Simulation summary

Q: What does r²SCAN give for Ga4 Rh3 (R$\bar{3}$m)?
A: The formation enthalpy is -0.64 eV atom⁻¹.

Task: estimate the r²SCAN+D4 result for I3 Sb1 Zn3 (Amm2).
Answer: formation enthalpy -0.46 eV atom⁻¹

Task: estimate the r²SCAN result for Ga1 O5 Ra2 Sc1 (Cmcm).
Answer: formation enthalpy -2.95 eV atom⁻¹

Q: What does r²SCAN give for As2 F7 Na1 (C2)?
A: The formation enthalpy is -2.41 eV atom⁻¹.

Q: What does r²SCAN give for F1 La1 Te1 (P6$_3$/mmc)?
A: The formation enthalpy is -3.06 eV atom⁻¹.

Task: estimate the r²SCAN+D4 result for tetragonal BiOI (P4/nmm).
Answer: formation enthalpy -1.08 eV atom⁻¹

Task: estimate the r²SCAN result for Al2 F3 H3 (P1).
Answer: formation enthalpy -1.93 eV atom⁻¹

Task: estimate the r²SCAN+rVV10 result for Ca1 Cs1 O4 P1 (P31c).
Answer: formation enthalpy -2.84 eV atom⁻¹

Q: What does r²SCAN give for Al1 O3 Sm1 (Imma)?
A: The formation enthalpy is -3.62 eV atom⁻¹.
In experiments on Al1 O3 Sm1 (perovskite, Pnma), the formation enthalpy is -1790 kJ/mol, or -3.7104 eV/atom (298 K).

Task: estimate the r²SCAN+rVV10 result for half-Heusler ZrIrAs (F$\bar{4}$3m).
Answer: formation enthalpy -1.04 eV atom⁻¹

Q: What does GGA-PBE give for Ba1 Pt1 (Pm$\bar{3}$m)?
A: The formation enthalpy is -0.68 eV atom⁻¹.

Task: estimate the r²SCAN result for K1 Na1 O4 S1 (P3m1).
Answer: formation enthalpy -2.00 eV atom⁻¹

Q: What does r²SCAN+rVV10 give for Ag3NbSe4 (P-43m)?
A: The formation enthalpy is -0.44 eV atom⁻¹.

Q: What does LDA give for pyrochlore Lu$_2$Ge$_2$O$_7$?
A: The formation enthalpy is -2.97 eV atom⁻¹.

Task: estimate the GGA-PBE result for CsPd2Si2 (I4/mmm).
Answer: formation enthalpy -0.33 eV atom⁻¹

Q: What does r²SCAN+rVV10 give for ordered Cs$_{0.5}$Rb$_{0.5}$H (P4/mmm)?
A: The formation enthalpy is -0.27 eV atom⁻¹.

Q: What does r²SCAN+rVV10 give for Be9 Br2 Se2 Te6 (Cmm2)?
A: The formation enthalpy is -0.63 eV atom⁻¹.

Task: estimate the r²SCAN+rVV10 result for Bi1 Cl6 Y1 (Fdd2).
Answer: formation enthalpy -1.94 eV atom⁻¹

Task: estimate the GGA-PBE result for Au2 Be1 (I4/mcm).
Answer: formation enthalpy -0.13 eV atom⁻¹

Q: What does r²SCAN give for Mg4B6O13 (I-43m)?
A: The formation enthalpy is -2.78 eV atom⁻¹.

Task: estimate the r²SCAN result for B2 Ba1 Na1 O6 Sc1 (R$\bar{3}$).
Answer: formation enthalpy -3.02 eV atom⁻¹

Q: What does r²SCAN give for Li2 O6 Te1 Zr1 (R3)?
A: The formation enthalpy is -2.32 eV atom⁻¹.

Q: What does r²SCAN give for Al8 Pd4 Y1 (I4/mmm)?
A: The formation enthalpy is -0.75 eV atom⁻¹.

Task: estimate the r²SCAN result for O12 Sr4 Te2 Zr1 (P$\bar{1}$).
Answer: formation enthalpy -2.54 eV atom⁻¹